Simulation summary

G₀W₀@r²SCAN gives Ti$_2$CN [R$\bar{3}$m] a lifetime of electrons at 2 eV by G0W0 of 6.2 fs, an inelastic mean free path of electrons at 2 eV by G0W0 of 2.0 nm, an inelastic mean free path of electrons at 5 eV by G0W0 of 0.6 nm, a lifetime of holes at 2 eV by G0W0 of 13.3 fs and an inelastic mean free path of holes at 2 eV by G0W0 of 7.7 nm.
HSE predicts that Hg$_2$CdZnS$_4$ [I$\bar{4}$] has a theoretical least direct gap of 1.45 eV.
r²SCAN+U gives BiScCr$_2$O$_8$ [F222] a volume of 12.9 Å³/atom.
r²SCAN gives SrNi2Ge [P63/mmc] a resistivity at 300 K of a square wire 8 nm wide in r2SCAN, with any correction for spin-orbit coupling of 13.8 μΩ cm, a Drude lifetime of the electrons at 300 K in r2SCAN, with any correction for spin-orbit coupling of 14.7 fs, a phonon-limited resistivity at 77 K by Ziman's formula in r2SCAN, with any correction for spin-orbit coupling of 1.97 μΩ cm, a plasma energy in r2SCAN, with any correction for spin-orbit coupling of 5.39 eV, a rise of the phonon-limited resistivity with temperature at 300 K of 0.356 % per K and a ratio of the highest to the lowest resistivity by direction in r2SCAN, with any correction for spin-orbit coupling of 15.59.
Boltzmann equation in PET-OMat, on a structure that the potential relaxed and DFT didn't gives HgFe$_2$O$_4$ [Fd$\bar{3}$m] (temperature: 300) (remark: without scattering by spins) a lattice thermal conductivity along b at 300 K by the Boltzmann equation in a learned potential of 3.27 W/(m K) and a lattice thermal conductivity along c at 300 K by the Boltzmann equation in a learned potential of 3.27 W/(m K).
HSE06, intrinsic part, bands filled at 300 K gives Li$_2$ThPt$_2$ [R$\bar{3}$m] a spin Hall conductivity in HSE06 of 745 ħ/e S/cm and a spin Hall conductivity in HSE06 with the spin along its own flow of 362 ħ/e S/cm.
r²SCAN predicts that the (10$\bar{1}$1) NaY$_2$F$_7$ surface [R$\bar{3}$m] has a surface energy of 0.51 J/m2.
r²SCAN predicts that Sc$_2$RuSi$_2$ [C2/m] has a theoretical band gap of 0.00 eV.
r²SCAN gives Ba$_2$HfTiO$_6$ [P4/mmm] a volume of 13.6 Å³/atom.
r²SCAN predicts that CaMg$_4$Ir [Cmcm] has a density of 3.94 g/cm³, an energy above competing phases of 43 meV/atom, a cohesive energy of 2.92 eV/atom and a states at Fermi level of 0.40 per eV per atom.
r²SCAN+rVV10, for one domain at 0 K gives ZnTe [F$\bar{4}$3m] a size of the longitudinal piezoelectric coefficient d along c of 0.0 pC/N.
r²SCAN predicts that the (312) surface of Cd11In [I41/amd] has a surface energy of 0.49 J/m2.
r²SCAN, from the Fermi surface predicts that SrRhBi [Pnma] has a mean plasma frequency of 3.16 eV.
r²SCAN gives SrSnGeO$_5$ [P$\bar{1}$] a net magnetic moment of 0.00 μB/atom.
HSE predicts that tetragonal NaTaO$_3$ has a theoretical band gap of 3.79 eV. Experimentally, NaTaO3 (perovskite, Pnma) has a band gap of 4.0 eV (powder, solid-state synthesis at 850 °C).
r²SCAN gives Y4ZnS3 [R-3m] a density of 4.86 g/cm³, an energy above competing phases of 25 meV/atom, a cohesive energy of 5.14 eV/atom and a states at Fermi level of 0.50 per eV per atom.
r²SCAN+DMFT at 600 K with a fixed double counting, paramagnetic, with an assumed rate for phonons gives FeIr$_3$ [Pm$\bar{3}$m] (remark: with mostly assumed scattering) a resistivity at 600 K by DMFT of 11 μΩ cm and a Seebeck coefficient at 600 K by DMFT of 1.1 μV/K.
HSE06, on the structure from r²SCAN+U, of the electrons alone, at long wavelengths predicts that ZnNiFe$_4$O$_8$ [F$\bar{4}$3m] has a birefringence of 0.015 and a refractive index of 2.207.
r²SCAN predicts that Ca$_4$Hf$_4$O$_{11}$ [Pm] has a formation energy of -3.47 eV/atom.
r²SCAN predicts that the (111) surface of CaSc4Au5 [P4/mmm] has a surface energy of 1.16 J/m2.
r²SCAN+rVV10 predicts that Hf5Al2C3 [R-3m] has a formation energy of -0.87 eV/atom.
r²SCAN gives Sr$_4$RhPd [C2/c] a spin polarisation of the current, negative for the minority spin of 0.00 %, a lowest plasma frequency of any direction of 1.78 eV, a highest plasma frequency of any direction of 3.06 eV, a resistivity times mean free path of 38.7 10⁻¹⁶ Ω m², a resistivity times mean free path, along the best axis of 23.6 10⁻¹⁶ Ω m² and a resistivity times mean free path, along the worst axis of 63.5 10⁻¹⁶ Ω m².
r²SCAN predicts that the (101) HoPt surface [Pnma] has a surface energy of 1.35 J/m2.
GGA-PBEsol gives ScTi4N5 [Immm] a logarithmic mean energy of the phonons that couple of 36.0 meV, a London penetration depth without defects of 40 nm, a coherence length without defects of 93 nm, a spread of the superconducting gap over the Fermi surface of 50 % and a product of λ and the phonons' mean square energy of 1145 meV².
r²SCAN predicts that Sr4IrO6 [R-3c] has a shear modulus of 51 GPa and a Young's modulus of 133 GPa.
r²SCAN gives Cu$_3$Si [P6$_3$/mmc] a density of 7.80 g/cm³, an energy above competing phases of 24 meV/atom, a cohesive energy of 4.14 eV/atom and a states at Fermi level of 0.25 per eV per atom.
HSE predicts that LaRhI [P$\bar{3}$m1] has a theoretical band gap of 0.11 eV.
r²SCAN predicts that C15b ZrCu$_5$ has a density of 8.55 g/cm³, an energy above competing phases of 1 meV/atom, a cohesive energy of 4.33 eV/atom and a states at Fermi level of 0.63 per eV per atom.
r²SCAN+rVV10 predicts that the (11$\bar{3}$) monoclinic Sr$_2$ScSbO$_6$ surface has a surface energy of 1.69 J/m2.
r²SCAN gives the (210) CsCl-type HfRh surface a surface energy of 1.90 J/m2.
AMSET (on HSE06's bands) predicts that Ge4SiSe6 [Cc] (wavelength: 430, thickness: 500, diameter: 20, bias: 1.2, gap: HSE06, bands: hse06) has a mobility of electrons in the photodiode of 10.9 cm²/(V s) and a mobility of holes in the photodiode of 11.8 cm²/(V s).
HSE gives Mg$_5$SeS$_4$ [I4/mmm] a lattice thermal conductivity along a at 300 K by the Boltzmann equation in HSE06 of 7.88 W/(m K), a lattice thermal conductivity along b at 300 K by the Boltzmann equation in HSE06 of 7.88 W/(m K), a lattice thermal conductivity along c at 300 K by the Boltzmann equation in HSE06 of 5.34 W/(m K), a free path beyond which half of the heat is carried at 300 K by the Boltzmann equation in HSE06 of 31.6 nm, a mean lattice thermal conductivity with one isotope of each element at 300 K by the Boltzmann equation in HSE06 of 7.17 W/(m K) and a share of the heat-carrying phonons' scattering that is by four-phonon collisions at 300 K by the Boltzmann equation in HSE06 of 13.6 %.